compound; symmetry; system; method; remark; work function [eV]
RuHfPb2O6(100) surface; #87; 11.3-Å-thick slab; r²SCAN; doubtful: the cell may not be fully relaxed; 4.59
ZnSr2Ba2; -; (001)-oriented slab, around 13 Å in thickness, indices relative to the ordered structure's axes, outermost Sr exchanged for Ca; HSE06; -; 2.74
B2 GaRh(110) surface; -; 10.6-Å-thick slab; r²SCAN; -; 4.91
InAgNi2(10-10) surface; #164; 5.8-Å-thick slab; LDA; -; 4.48
NpTe(110) surface; #225; 4.3-Å-thick slab; r²SCAN; -; 3.35
hexagonal Laves phase Re2Lu(10-10) surface; -; 4.6-Å-thick slab; HSEsol; -; 3.36
Ta2W3Mo2; -; (10-11) film, about 11 Å thick (on the ordered crystal's own axes), with Ti for the outermost Ta; r²SCAN; -; 3.74
Pd4InSb3(100) surface; #44; 8.1-Å-thick slab; HSE06; -; 4.66
Sc8C2O(110) surface; #12; 5.6-Å-thick slab; HSE06; -; 3.00
AuNb8(100) surface; #139; 9.7-Å-thick slab; HSE06; -; 3.79
SnRuLa3(010) surface; #11; 7.2-Å-thick slab; r²SCAN; -; 2.15
TiPtAu; I4mm; (110) surface, 9.4 Å film; LDA; -; 4.76